DFT results

formula; space group; case; functional; result
Ho5Ni2Sb; I4/mcm; -; r2SCAN; work of adhesion to Ru(0001) by r2SCAN 2.92 J/m²
Zr2IrZn; Fm-3m, #225; partner: Ru(0001); r2SCAN; "work of adhesion to Ru(0001) by r2SCAN 3.61 J/m²; wetting ratio with Ru(0001) by r2SCAN 0.642"
TiNb3C4; Cmmm, #65; -; r2SCAN; work of adhesion to Ru(0001) by r2SCAN 2.88 J/m²
Nb2CP MAX phase; -; -; r2SCAN; "work of adhesion to Ru(0001) by r2SCAN 2.20 J/m²; wetting ratio with Ru(0001) by r2SCAN 0.39"
ZrCoZn; Cmcm; -; r2SCAN; "work of adhesion to Ru(0001) by r2SCAN 3.89 J/m²; wetting ratio with Ru(0001) by r2SCAN 0.69"
Ti6AlSn; P-6m2, #187; -; r2SCAN; work of adhesion to Ru(0001) by r2SCAN 5.14 J/m²
SrAl3Si; I4mm, #107; -; r2SCAN; work of adhesion to Ru(0001) by r2SCAN 3.02 J/m²